Computed values

rutile-type TiO2 with 2 substitutional Al on the Ti sublattice and 1 vacancy on the O sublattice per 8-formula-unit cell, lowest arrangement found, (110) film strained 50% of the way to the lattice of RuO2, space group Cm, the ideal rutile cell's axes a ≤ b, single domain at 0 K and fixed strain by PBEsol (remark: the same calculation in r2SCAN+rVV10 missed its lab check; the cell is polar, so this may be a frozen ferroelectric's response; undoped rutile TiO2 comes out much too soft) -> permittivity between fields of ±1 MV/cm (normal to the film) 30.1, polarization induced by 1 MV/cm (normal to the film, in the stiffer sense) 2.46 μC/cm², energy density stored at 1 MV/cm (normal to the film, in the stiffer sense) 1.21 J/cm³
rutile-type TiO2 with 4 substitutional F on the O sublattice and 1 vacancy on the Ti sublattice per 16-formula-unit cell, lowest-energy arrangement identified, unstressed, P1, a ≤ b in the ideal rutile setting, single-domain constant-strain response at 0 K by r²SCAN+rVV10 with PBEsol's Born charges and ε∞ (remark: this method missed its lab check; the cell is polar, so this may be a frozen ferroelectric's response; undoped rutile TiO2 comes out much too soft) -> permittivity between fields of ±1 MV/cm (along c) 173, polarization induced by 1 MV/cm (along c, in the stiffer sense) 14.66 μC/cm², energy density stored at 1 MV/cm (along c, in the stiffer sense) 6.51 J/cm³, polarization induced by 1 MV/cm (along c, in the softer sense) 15.79 μC/cm², energy density stored at 1 MV/cm (along c, in the softer sense) 6.92 J/cm³
perovskite SrHfO3 with 2 Ga substituting for Hf and 1 O vacancy per 8 formula units, lowest arrangement found, stress-free, space group Amm2, pseudocubic axes a ≤ b ≤ c, single domain at 0 K and fixed strain by LDA (remark: not checked against measurements; its symmetry isn't settled) -> permittivity between fields of ±1 MV/cm (along b) 29.0, polarization induced by 1 MV/cm (along b, in the stiffer sense) 2.48 μC/cm², energy density stored at 1 MV/cm (along b, in the stiffer sense) 1.23 J/cm³, polarization induced by 1 MV/cm (along b, in the softer sense) 2.49 μC/cm², energy density stored at 1 MV/cm (along b, in the softer sense) 1.23 J/cm³
rs-MgO, monodomain R-3m phase under (111) epitaxial strain of -1%, referred to pseudocubic axes a ≤ b ≤ c, fixed-strain response at 0 K by PBEsol (remark: not checked against measurements; r2SCAN+rVV10 misses the rise in permittivity seen in real (Be,Mg)O films) -> permittivity between fields of ±1 MV/cm (normal to the film) 9.66, polarization induced by 1 MV/cm (normal to the film) 0.77 μC/cm², energy density stored at 1 MV/cm (normal to the film) 0.38 J/cm³
rutile TiO2 with 2 B for Ti and 1 O vacancy in 8 formula units, lowest arrangement found, stress-free, space group P1, the ideal rutile cell's axes a ≤ b, single domain at 0 K and fixed strain by LDA (remark: the same calculation in r2SCAN+rVV10 missed its lab check; the rutile cell is probably only metastable; the cell is polar, so this may be a frozen ferroelectric's response; undoped rutile TiO2 comes out much too soft) -> permittivity between fields of ±1 MV/cm (along c) 39.5, polarization induced by 1 MV/cm (along c, in the stiffer sense) 3.37 μC/cm², energy density stored at 1 MV/cm (along c, in the stiffer sense) 1.68 J/cm³, polarization induced by 1 MV/cm (along c, in the softer sense) 3.44 μC/cm², energy density stored at 1 MV/cm (along c, in the softer sense) 1.72 J/cm³
perovskite-phase SrHfO3 with 1 yttrium and 1 niobium co-substituted for hafnium in every 8 formula units, lowest arrangement found, stress-free, space group P-1, pseudocubic axes a ≤ b ≤ c, single domain at 0 K and fixed strain by r²SCAN+rVV10 with PBEsol's Born charges and ε∞ (remark: not checked against measurements) -> permittivity between fields of ±1 MV/cm (along a) 44.2, polarization induced by 1 MV/cm (along a) 3.82 μC/cm², energy density stored at 1 MV/cm (along a) 1.90 J/cm³
8-formula-unit CaTiO3 perovskite supercell with 1 Mg substituted for Ti and 2 La for Ca, lowest-energy config. found, stress = 0, SG P1, pseudocubic a ≤ b ≤ c, single domain, 0 K, const. strain by r²SCAN+rVV10 with PBEsol's Born charges and ε∞ (remark: this method missed its lab check; the perovskite cell's tilts and polarity may come from its cation order; functionals disagree on how polar it is; the cell is polar, so this may be a frozen ferroelectric's response; r2SCAN+rVV10 overestimates undoped CaTiO3's permittivity) -> permittivity between fields of ±1 MV/cm (along a) 123, polarization induced by 1 MV/cm (along a, in the stiffer sense) 10.21 μC/cm², energy density stored at 1 MV/cm (along a, in the stiffer sense) 4.47 J/cm³, polarization induced by 1 MV/cm (along a, in the softer sense) 11.43 μC/cm², energy density stored at 1 MV/cm (along a, in the softer sense) 4.82 J/cm³
Ruddlesden-Popper phase Sr2TiO4, (001)-oriented film under 0% biaxial strain, space group I4/mmm, axes of the ideal Ruddlesden-Popper cell with a ≤ b, single domain, 0 K, constant strain by r²SCAN+rVV10 with PBEsol's Born charges and ε∞ (remark: this method missed its lab check) -> permittivity between fields of ±1 MV/cm (normal to the film) 18.9, polarization induced by 1 MV/cm (normal to the film) 1.58 μC/cm², energy density stored at 1 MV/cm (normal to the film) 0.79 J/cm³
Hf-doped SrTiO3 perovskite (1 Hf replacing Ti per 4 f.u.), stress-free, space group P1, pseudocubic axes a ≤ b ≤ c, single domain at 0 K and fixed strain by LDA (remark: the same calculation in r2SCAN+rVV10 missed its lab check; seems to include a switch that may be irreversible; the cell is polar, so this may be a frozen ferroelectric's response; its symmetry isn't settled; omits the quantum motion that keeps real SrTiO3 non-polar) -> permittivity between fields of ±1 MV/cm (along a) 139, polarization induced by 1 MV/cm (along a, in the stiffer sense) 10.16 μC/cm², energy density stored at 1 MV/cm (along a, in the stiffer sense) 3.90 J/cm³, polarization induced by 1 MV/cm (along a, in the softer sense) 14.33 μC/cm², energy density stored at 1 MV/cm (along a, in the softer sense) 4.66 J/cm³
rutile-structured TiO2, (111) film at -3% biaxial strain, space group Cm, the ideal rutile cell's axes a ≤ b, single domain at 0 K and fixed strain by r²SCAN+rVV10 with PBEsol's Born charges and ε∞ (remark: this method missed its lab check; functionals disagree on how polar it is; seems to include a switch that may be irreversible; the cell is polar, so this may be a frozen ferroelectric's response; undoped rutile TiO2 comes out much too soft) -> permittivity between fields of ±1 MV/cm (normal to the film) 306, polarization induced by 1 MV/cm (normal to the film, in the stiffer sense) 16.37 μC/cm², energy density stored at 1 MV/cm (normal to the film, in the stiffer sense) 6.42 J/cm³
TiO2 in the anatase structure with Ti-site substitution of 3 Hf per 8 f.u., stress-free P2 structure, one SQS configuration, indexed on the ideal anatase cell with a ≤ b, 0 K single-domain value at constant strain by PBEsol (remark: the same calculation in r2SCAN+rVV10 missed its lab check; the cell is polar, so this may be a frozen ferroelectric's response) -> permittivity between fields of ±1 MV/cm (along b) 76.0, polarization induced by 1 MV/cm (along b, in the stiffer sense) 5.18 μC/cm², energy density stored at 1 MV/cm (along b, in the stiffer sense) 1.99 J/cm³, polarization induced by 1 MV/cm (along b, in the softer sense) 8.11 μC/cm², energy density stored at 1 MV/cm (along b, in the softer sense) 2.52 J/cm³
BaSnO3 with the perovskite structure, (110) film at -2% biaxial strain, space group Imma, pseudocubic axes a ≤ b, single domain at 0 K and fixed strain by PBEsol (remark: not checked against measurements; functionals give different space groups) -> permittivity between fields of ±1 MV/cm (normal to the film) 19.3, polarization induced by 1 MV/cm (normal to the film) 1.62 μC/cm², energy density stored at 1 MV/cm (normal to the film) 0.80 J/cm³
Si-doped SrTiO3 perovskite (1 Si replacing Ti per 8 f.u.), sp. gr. R-3, zero-stress lattice held fixed, one domain at 0 K, pseudocubic a, b, c from shortest to longest by LDA (remark: the same calculation in r2SCAN+rVV10 missed its lab check; omits the quantum motion that keeps real SrTiO3 non-polar) -> permittivity between fields of ±1 MV/cm (along c) 146, polarization induced by 1 MV/cm (along c) 12.84 μC/cm², energy density stored at 1 MV/cm (along c) 5.61 J/cm³
rutile TiO2, (101) film strained 50% of the way to the lattice of RhO2, space group P21/c, the ideal rutile cell's axes, single domain at 0 K and fixed strain by LDA (remark: the same calculation in r2SCAN+rVV10 missed its lab check; undoped rutile TiO2 comes out much too soft) -> permittivity between fields of ±1 MV/cm (normal to the film) 224, polarization induced by 1 MV/cm (normal to the film) 19.77 μC/cm², energy density stored at 1 MV/cm (normal to the film) 9.06 J/cm³
(110) superlattice composed of the perovskites SrTiO3 and CaHfO3, 1 and 1 cation planes in turn, stress-free, space group Ccc2, pseudocubic axes a ≤ b, single domain at 0 K and fixed strain by LDA (remark: the same calculation in r2SCAN+rVV10 missed its lab check; the cell is polar, so this may be a frozen ferroelectric's response; omits the quantum motion that keeps real SrTiO3 non-polar) -> permittivity between fields of ±1 MV/cm (normal to the layers) 44.2, polarization induced by 1 MV/cm (normal to the layers) 3.82 μC/cm², energy density stored at 1 MV/cm (normal to the layers) 1.90 J/cm³
anatase TiO2 with 1 Hf for Ti in 16 formula units, stress-free, space group P-4m2, the ideal anatase cell's axes a ≤ b, single domain at 0 K and fixed strain by r²SCAN+rVV10 with PBEsol's Born charges and ε∞ (remark: this method missed its lab check) -> permittivity between fields of ±1 MV/cm (along b) 60.9, polarization induced by 1 MV/cm (along b) 5.31 μC/cm², energy density stored at 1 MV/cm (along b) 2.63 J/cm³
perovskite LaAlO3, (001) film at -1% biaxial strain, space group I4/mcm, pseudocubic axes a ≤ b, single domain at 0 K and fixed strain by r²SCAN+rVV10 with PBEsol's Born charges and ε∞ (remark: not checked against measurements) -> permittivity between fields of ±1 MV/cm (normal to the film) 27.2, polarization induced by 1 MV/cm (normal to the film) 2.32 μC/cm², energy density stored at 1 MV/cm (normal to the film) 1.14 J/cm³
rutile TiO2 with 7 Ge for Ti in 8 formula units, one quasi-random cell, stress-free, space group Immm, the ideal rutile cell's axes a ≤ b, single domain at 0 K and fixed strain by r²SCAN+rVV10 with PBEsol's Born charges and ε∞ (remark: this method missed its lab check; undoped rutile TiO2 comes out much too soft) -> permittivity between fields of ±1 MV/cm (along b) 18.5, polarization induced by 1 MV/cm (along b) 1.55 μC/cm², energy density stored at 1 MV/cm (along b) 0.77 J/cm³
(111) superlattice composed of the perovskites SrTiO3 and LaAlO3, 3 and 1 cation planes in turn, stress-free, space group P1, pseudocubic axes a ≤ b ≤ c, single domain at 0 K and fixed strain by PBEsol (remark: the same calculation in r2SCAN+rVV10 missed its lab check; the cell is polar, so this may be a frozen ferroelectric's response; omits the quantum motion that keeps real SrTiO3 non-polar) -> permittivity between fields of ±1 MV/cm (normal to the layers) 79.2, polarization induced by 1 MV/cm (normal to the layers, in the stiffer sense) 6.59 μC/cm², energy density stored at 1 MV/cm (normal to the layers, in the stiffer sense) 3.22 J/cm³, polarization induced by 1 MV/cm (normal to the layers, in the softer sense) 7.25 μC/cm², energy density stored at 1 MV/cm (normal to the layers, in the softer sense) 3.66 J/cm³
rutile TiO2 with 2 Ga for Ti and 1 O vacancy in 8 formula units, lowest arrangement found, (101) film clamped to the lattice of MoO2, space group P1, the ideal rutile cell's axes, single domain at 0 K and fixed strain by LDA (remark: the same calculation in r2SCAN+rVV10 missed its lab check; for one orientation of the dopants; undoped rutile TiO2 comes out much too soft) -> permittivity between fields of ±1 MV/cm (normal to the film) 52.6, polarization induced by 1 MV/cm (normal to the film, in the stiffer sense) 4.56 μC/cm², energy density stored at 1 MV/cm (normal to the film, in the stiffer sense) 2.30 J/cm³
Sr2TiO4:K,Ta (RP structure, 2 K_Sr and 2 Ta_Ti per 4 f.u.), lowest arrangement found, stress-free, space group Cm, the ideal Ruddlesden-Popper cell's axes a ≤ b, single domain at 0 K and fixed strain by PBEsol (remark: the same calculation in r2SCAN+rVV10 missed its lab check; functionals disagree on whether it's polar; seems to include a switch that may be irreversible; the cell is polar, so this may be a frozen ferroelectric's response; its symmetry isn't settled) -> permittivity between fields of ±1 MV/cm (along b) 122, polarization induced by 1 MV/cm (along b, in the stiffer sense) 7.50 μC/cm², energy density stored at 1 MV/cm (along b, in the stiffer sense) 2.87 J/cm³, polarization induced by 1 MV/cm (along b, in the softer sense) 13.92 μC/cm², energy density stored at 1 MV/cm (along b, in the softer sense) 3.12 J/cm³
Zr-doped SrTiO3 perovskite (1 Zr replacing Ti per 4 f.u.), P1 film in (110) orientation, epitaxial strain η = 0%, pseudocubic axes chosen so that a ≤ b, one domain, lattice vectors held fixed, T = 0 K by r²SCAN+rVV10 with PBEsol's Born charges and ε∞ (remark: this method missed its lab check; for one orientation of the dopants; seems to include a switch that may be irreversible; the cell is polar, so this may be a frozen ferroelectric's response; omits the quantum motion that keeps real SrTiO3 non-polar) -> permittivity between fields of ±1 MV/cm (normal to the film) 225, polarization induced by 1 MV/cm (normal to the film, in the stiffer sense) 5.90 μC/cm², energy density stored at 1 MV/cm (normal to the film, in the stiffer sense) 2.78 J/cm³
SrTiO3 with the perovskite structure, (001) film coherently strained by -2% in plane, I4cm, pseudocubic frame with a ≤ b, monodomain at 0 K and fixed strain by LDA (remark: the same calculation in r2SCAN+rVV10 missed its lab check; seems to include a switch that may be irreversible; the cell is polar, so this may be a frozen ferroelectric's response; omits the quantum motion that keeps real SrTiO3 non-polar) -> permittivity between fields of ±1 MV/cm (normal to the film) 271, polarization induced by 1 MV/cm (normal to the film, in the stiffer sense) 5.96 μC/cm², energy density stored at 1 MV/cm (normal to the film, in the stiffer sense) 2.70 J/cm³
perovskite SrTiO3 with 1 Sc for Ti and 1 Nb for Ti in 8 formula units, lowest arrangement found, stress-free, space group P1, pseudocubic axes a ≤ b ≤ c, single domain at 0 K and fixed strain by r²SCAN+rVV10 with PBEsol's Born charges and ε∞ (remark: this method missed its lab check; functionals give different space groups; seems to include a switch that may be irreversible; the cell is polar, so this may be a frozen ferroelectric's response; omits the quantum motion that keeps real SrTiO3 non-polar) -> permittivity between fields of ±1 MV/cm (along b) 186, polarization induced by 1 MV/cm (along b, in the stiffer sense) 10.27 μC/cm², energy density stored at 1 MV/cm (along b, in the stiffer sense) 4.13 J/cm³, polarization induced by 1 MV/cm (along b, in the softer sense) 22.47 μC/cm², energy density stored at 1 MV/cm (along b, in the softer sense) 4.16 J/cm³